First-principles data

V3WAl2C2 [P3m1], neutral W-on-Al antisite (next to 6 Al and 6 V), 32-atom cell, from the pure elements
functional: MACE-MPA-0 (machine-learned potential)
formation energy: 0.95 eV

Ta4Nb5 [I4/mmm]
functional: SOGGA
density of states within about 0.2 eV of the Fermi level: 1.430 states/eV per atom

InClBr2 [C2], neutral Br on the Cl site, 32 atoms per supercell, pure elements as reference
functional: HSE06+D3(BJ)
remark: doubtful: it includes the strain energy of another functional's geometry
formation energy: 0.20 eV

HfSn3S3Se5 [P3m1], S-site Cl (site 3 of 3), substitution level 1/9
functional: rVV10
remark: doubtful
substitution energy: -0.52 eV

CoNi4O8 [C2/m]
functional: HSE
largest spin moment on one atom: 1.591 μB

MnAlSi [I4mm]
functional: GGA-PBEsol
shear modulus (Hill average): 144.5 GPa
Young's modulus (Hill average): 342.6 GPa
elastic constant C11: 333.5 GPa
elastic constant C12: 108.2 GPa
elastic constant C13: 116.1 GPa
elastic constant C33: 289.1 GPa

Hf3Se [Cmcm]
functional: HISS
density of states within about 0.2 eV of the Fermi level: 0.409 states/eV per atom

Zr6TiC7 [C2/m]
functional: r²SCAN
lattice constant a: 5.716 Å
lattice constant b: 3.300 Å
lattice constant c: 18.90 Å

Nb2Co3Cu [Ama2], (110) facet, 8.5 Å thick
functional: HSE12s
work function: 3.84 eV

Mg2Sn2GeO8 [C2/m]
functional: MACE-MPA-0 (machine-learned potential)
bulk modulus: 93 GPa

Y4Mg6Si3Ge [P1]
functional: GGA-PBEsol
volume: 21.7 Å³ per atom

Sr2InSn [Fm-3m], neutral In on the Sn site, 32 atoms per supercell, pure elements as reference
functional: PET-OMat-S (machine-learned potential)
formation energy: 0.31 eV